1. Zn2Pb2SeTe3 (Pmmm, no. 47): DFT-r2SCAN density of states within about 0.2 eV of the Fermi level 0.246 states/eV per atom
2. AlNi6Pt (P4/mmm, no. 123): DFT-PBE density of states within about 0.2 eV of the Fermi level 1.396 states/eV per atom, spin polarisation near the Fermi level -55.97 %, largest spin moment on one atom 0.343 μB
3. TaS2, sheet, +1.6% biaxial strain in its plane: DFT (LDA) density of states within about 0.2 eV of the Fermi level 0.520 states/eV per atom, energy relative to the unstrained cell 5.963 meV/atom, mean in-plane stress, positive in tension 1.883 N/m
4. SnNi4Hf (F-43m, no. 216), (001)-plane biaxial strain: -2%: DFT-r2SCAN density of states within about 0.2 eV of the Fermi level 0.818 states/eV per atom, energy relative to the unstrained cell 9.160 meV/atom, mean in-plane stress, positive in tension -5.494 GPa
5. gamma-Nb4N3 (I4/mmm, no. 139): DFT-PBEsol density of states within about 0.2 eV of the Fermi level 0.403 states/eV per atom
6. AlNi (R-3m), +3% biaxial strain in the (0001) plane: DFT-PBEsol density of states within about 0.2 eV of the Fermi level 0.379 states/eV per atom, mean Fermi velocity 6.686 10⁵ m/s, energy relative to the unstrained cell 17.81 meV/atom, mean in-plane stress, positive in tension 7.527 GPa
7. TaGe (F-43m, no. 216): DFT-PBE density of states within about 0.2 eV of the Fermi level 0.844 states/eV per atom, mean Fermi velocity 3.695 10⁵ m/s, elastic constant C11 99.28 GPa, elastic constant C12 85.23 GPa, elastic constant C44 -10.91 GPa
8. BAlSb2 (R3m): PBE+D3(BJ) density of states within about 0.2 eV of the Fermi level 0.058 states/eV per atom
9. ordered Ta0.5Nb0.5N (P-6m2, no. 187), +3.6% [1-100] uniaxial strain, lateral dimensions fixed: WC (remark: doubtful) density of states within about 0.2 eV of the Fermi level 0.077 states/eV per atom
10. CuNaB2Te4 (I422, no. 97), at 8 gigapascals: DFT-PBE density of states within about 0.2 eV of the Fermi level 0.145 states/eV per atom
11. C15 ZrZn2 (Fd-3m), -3% uniaxial strain along [001], other dimensions held: DFT-PBE density of states within about 0.2 eV of the Fermi level 1.190 states/eV per atom
12. hexagonal close-packed Tc: DFT-PBE density of states within about 0.2 eV of the Fermi level 1.013 states/eV per atom, shear modulus (Hill average) 141.4 GPa, Young's modulus (Hill average) 366.9 GPa, energy relative to the fcc structure -70.38 meV/atom, Poisson's ratio (Hill average) 0.298, longitudinal speed of sound in a polycrystal 6.594 km/s; vs experiment: shear modulus = 123 GPa (hcp, polycrystal, 298 K), Young's modulus = 322 GPa (hcp), Poisson's ratio = 0.31 (hcp), longitudinal speed of sound = 6220 m/s (hcp, polycrystal, 298 K)
13. Co6TaTi (P4/mmm, no. 123), +3% strain applied along the [100] axis: DFT-PBE density of states within about 0.2 eV of the Fermi level 1.118 states/eV per atom
14. Ni2GaBi (Pmn21), +0.75% uniaxial strain along [001]: DFT-PBEsol density of states within about 0.2 eV of the Fermi level 0.615 states/eV per atom
15. NbHfC2 (P4/mmm, no. 123), (100)-plane biaxial strain: -0.8%: WC density of states within about 0.2 eV of the Fermi level 0.302 states/eV per atom, mean Fermi velocity 7.035 10⁵ m/s
16. FeCo2Ni4Au (Pmm2), +2% biaxial strain in the (100) plane: DFT-r2SCAN density of states within about 0.2 eV of the Fermi level 0.672 states/eV per atom, spin polarisation near the Fermi level -57.38 %, largest spin moment on one atom 3.040 μB